1. Zr-umbite (K2ZrSi3O9·H2O): r2SCAN E(VB) − E(VB−1) 0.00 eV
2. Br2Cu2IK (space group P2_1/m, monoclinic): r2SCAN+rVV10 E(VB) − E(VB−1) 0.07 eV
3. C7H10F6O3 (space group P2_1, monoclinic): r2SCAN+rVV10 E(VB) − E(VB−1) 0.00 eV
4. KCaPrBr6 (space group P-31c): r2SCAN+rVV10 E(VB) − E(VB−1) 0.00 eV
5. HgC2NH8Br3 (space group P21/m): r2SCAN+rVV10 E(VB) − E(VB−1) 0.00 eV
6. N3Na4Tc (space group Cc, monoclinic): r2SCAN E(VB) − E(VB−1) 0.46 eV
7. ErK2PrSe4 (space group P2/m, monoclinic): r2SCAN+rVV10 E(VB) − E(VB−1) 0.00 eV
8. Tb(SO4)(OH) (space group P21/c): r2SCAN E(VB) − E(VB−1) 0.00 eV
9. Cs2O7Rb2V2 (space group C2/m, monoclinic): r2SCAN E(VB) − E(VB−1) 0.01 eV
10. C26H20N2O4S4 (space group P-1, triclinic): r2SCAN+rVV10 E(VB) − E(VB−1) 0.81 eV
11. HInO5PRb (space group P4_32_12, tetragonal): r2SCAN E(VB) − E(VB−1) 0.00 eV
12. Cl6Cs2PbZn (space group Fm-3m, cubic): r2SCAN+rVV10 E(VB) − E(VB−1) 0.93 eV
13. MgHfWO6 (space group P42nm): r2SCAN E(VB) − E(VB−1) 0.24 eV
14. Ba3MoO6 (space group R-3, rhombohedral): r2SCAN E(VB) − E(VB−1) 0.00 eV
15. CuS2Y (space group P2_1/c, monoclinic): r2SCAN E(VB) − E(VB−1) 0.00 eV
16. Bi2PbRb2Sn (space group P3m1, trigonal): r2SCAN+rVV10 E(VB) − E(VB−1) 0.32 eV